{"formula": "Sc4In3YN8", "sg": "Pm", "case": "under biaxial strain of -0.8% in the (001) plane", "xc": "DFT (r2SCAN)", "volume [Å³ per atom]": 12.2}
{"formula": "Mo3SnS5Se3", "sg": "P3m1", "xc": "PET-OMAD-S+D3(BJ) (machine-learned potential)", "remark": "without LO-TO splitting", "highest zone-center phonon frequency [cm⁻¹]": 433}
{"formula": "InGaPSb", "sg": "Pm", "xc": "PET-OMat-S (machine-learned potential)", "volume [Å³ per atom]": 28.1}
{"formula": "Cd2Hg2S3Se", "sg": "P3m1", "xc": "MACE-MPA-0 (machine-learned potential)", "formation energy [eV per atom]": -0.40}
{"formula": "ZrTiH2", "sg": "Pm", "case": "under biaxial strain of +1.5% in the (001) plane", "xc": "MS2", "density of states within about 0.4 eV of the Fermi level [states/eV per atom]": 0.578}
{"formula": "Rh", "sg": "Fd-3m", "xc": "PET-OMat-S (machine-learned potential)", "bulk modulus [GPa]": 214, "experiment": "Rh (Fm-3m): bulk modulus = 270.4 GPa (measurement temperature between 1 and 300 K)"}
{"formula": "orthorhombic MgSiN2", "sg": "Pna21", "case": "ε_[100] = +2%, uniaxial", "xc": "PET-OMat-S (machine-learned potential)", "energy relative to the unstrained cell [meV/atom]": 3.333, "uniaxial stress, positive in tension [GPa]": 4.999}
{"formula": "GeBiSbTe4", "case": "two-dimensional crystal, uniaxial ΔL/L0 = +1% along the in-plane direction orthogonal to a shortest lattice vector", "xc": "DFT (LDA)", "remark": "doubtful", "ionization potential [eV]": 5.54}
{"formula": "SiGe", "sg": "R-3m", "xc": "DFT (LDA)", "lowest optical phonon at the zone centre (negative if imaginary) [cm⁻¹]": 87.55}
{"formula": "VSnS2Se2", "sg": "P3m1", "case": "under biaxial strain of -1.6% in the (0001) plane", "xc": "r²SCAN+D3(BJ)", "volume [Å³ per atom]": 21.5}
{"formula": "InAlO3", "sg": "P63/mmc", "case": "at 4.5 GPa", "xc": "GW (G0W0 from PBEsol)", "calculated smallest direct gap [eV]": 4.674}
{"formula": "2H-AlP", "case": "at 2 GPa", "xc": "DFT (LDA)", "calculated smallest direct gap [eV]": 2.355, "experiment": "AlP (F-43m) at ambient pressure: smallest direct gap = 3.62 eV"}
{"formula": "Ti2C", "sg": "R-3m", "xc": "DFT (PBEsol)", "lattice constant a [Å]": 3.054, "lattice constant c [Å]": 14.30, "density [g/cm³]": 4.646, "mean distance to the nearest neighbour [Å]": 2.098, "shortest distance from Ti to its first shell of neighbours [Å]": 2.098, "longest distance from Ti to its first shell of neighbours [Å]": 2.098}
{"formula": "CsCl-type CsBr", "sg": "Pm-3m", "xc": "r²SCAN+rVV10", "volume [Å³ per atom]": 38.9}
{"formula": "MnFe", "sg": "Pm-3m", "xc": "DFT (LDA)", "net magnetic moment [μB per atom]": 1.46}
{"formula": "Sc2MnFeO6", "sg": "R3", "xc": "PET-OMat-S (machine-learned potential)", "volume [Å³ per atom]": 11.3}